Computed values

Formula	System	Theory	Remark	Thermodynamic threshold energy at 0 K [eV]
the gas-phase dissociative electron attachment e⁻ + InH2 → InH + H⁻	-	r²SCAN-D4//ωB97X-D3(BJ)	not checked against measurements	0.88
gas-phase dissociative electron attachment e⁻ + BH2(SMe) → BH2⁻ + SMe	-	B2GP-PLYP-D3(BJ)//ωB97X-D3(BJ)	not checked against measurements; a ground state's spin is unsure	4.53
loss of F⁻ from SiFBr3 on gas-phase electron attachment to leave neutral SiBr3	-	CCSD(T)//ωB97X-D3(BJ)	not checked against measurements	3.11
the gas-phase dissociative electron attachment e⁻ + CH2F → CHF + H⁻	-	B2GP-PLYP-D3(BJ)//ωB97X-D3(BJ)	not checked against measurements	3.60
the gas-phase dissociative electron attachment e⁻ + Zn(O2CH)2 → Zn(O2CH)⁻ (rearranged) + O2CH	-	PBE0-D3(BJ)//ωB97X-D3(BJ)	not checked against measurements	2.39
gas-phase DEA pathway from ScCl2(NCO) to the fragment anion NCO⁻ and its neutral counterpart ScCl2	-	B2GP-PLYP-D3(BJ)//ωB97X-D3(BJ)	not checked against measurements	1.92
gas-phase dissociative ionization e⁻ + CoMe2 → CoMe⁺ + CH3 + 2 e⁻	-	PBE0-D3(BJ)//ωB97X-D3(BJ)	not checked against measurements	9.58
dissociative ionisation of gas-phase C2F6 by electron impact, giving CF3⁺, neutral CF3 and 2 outgoing electrons	parent molecule: hexafluoroethane	CCSD(T)//ωB97X-D3(BJ)	-	13.23
the gas-phase dissociative electron attachment e⁻ + Sc(OH)2 → Sc(OH) + OH⁻	-	B2GP-PLYP-D3(BJ)//ωB97X-D3(BJ)	not checked against measurements	3.48
gas-phase ion-pair formation e⁻ + CH2SiMe3 → CH3Si(CH)(CH3)2⁺ (rearranged) + H⁻ + e⁻	parent molecule: trimethylsilylmethyl radical	r²SCAN-D4//ωB97X-D3(BJ)	not checked against measurements	9.40
the gas-phase ion-pair formation e⁻ + BMe2(OSiMe3) → BMe(OSiMe3)⁺ + CH3⁻ + e⁻	-	r²SCAN-D4//ωB97X-D3(BJ)	not checked against measurements	9.30
gas-phase electron-impact dissociative ionization NbCl5(CO) + e⁻ → Cl⁺ + NbCl4(CO) + 2e⁻	-	PBE0-D3(BJ)//ωB97X-D3(BJ)	not checked against measurements	15.79
gas-phase dissociative electron attachment e⁻ + SiCl3(NEt2) → SiCl2(NEt2)⁻ + Cl	-	B2GP-PLYP-D3(BJ)//ωB97X-D3(BJ)	not checked against measurements	2.48
loss of Br⁻ from MoCl4Br on gas-phase electron attachment to leave neutral MoCl4	-	PBE0-D3(BJ)//ωB97X-D3(BJ)	not checked against measurements	-1.97
gas-phase ion-pair formation e⁻ + AlH2(NEt2) → AlH(NEt2)⁺ + H⁻ + e⁻	-	PBE0-D3(BJ)//ωB97X-D3(BJ)	not checked against measurements	8.95
gas-phase dissociative electron attachment e⁻ + CrO2Me2 → Cr(O)Me2⁻ + O	-	r²SCAN-D4//ωB97X-D3(BJ)	not checked against measurements; the double hybrid and the other functionals disagree	4.31
gas-phase dissociative electron attachment e⁻ + AlCl2(OiPr) → AlCl2⁻ + OiPr	-	CCSD(T)//ωB97X-D3(BJ)	not checked against measurements	2.67
gas-phase dissociative electron attachment e⁻ + HfCl3(OiPr) → HfCl2(OiPr) + Cl⁻	-	PBE0-D3(BJ)//ωB97X-D3(BJ)	not checked against measurements	1.73
the gas-phase ion-pair formation e⁻ + SnF(OH)3 → Sn(OH)3⁺ + F⁻ + e⁻	-	B2GP-PLYP-D3(BJ)//ωB97X-D3(BJ)	not checked against measurements	9.46
gas-phase ion-pair formation e⁻ + YCl3(SMe2) → YCl2(SMe2)⁺ + Cl⁻ + e⁻	-	ωB97M-V//ωB97X-D3(BJ)	not checked against measurements	7.56
the gas-phase dissociative ionization e⁻ + Co(O)H2 → CoH2 + O⁺ + 2 e⁻	-	ωB97M-V//ωB97X-D3(BJ)	not checked against measurements; unsure, as CCSD(T) disagrees; the double hybrid and the other functionals disagree; a species has a lower, rearranged form; the neutral has a lower form	16.47
gas-phase dissociative electron attachment e⁻ + MnMe(CO)4 → MnMe(CO)3⁻ + CO	-	PBE0-D3(BJ)//ωB97X-D3(BJ)	not checked against measurements; the double hybrid and the other functionals disagree	-0.33
gas-phase ion-pair formation e⁻ + AlCl3(SMe2) → AlCl3⁻ + Me2S⁺ + e⁻	-	r²SCAN-D4//ωB97X-D3(BJ)	not checked against measurements	8.21
the gas-phase dissociative ionization e⁻ + Mo(iPr)F5 → Mo(iPr)F4⁺ (as loosely held pieces) + F + 2 e⁻	-	r²SCAN-D4//ωB97X-D3(BJ)	not checked against measurements; a ground state's spin is unsure; DFT may falsely share the charge between the ion's pieces	12.58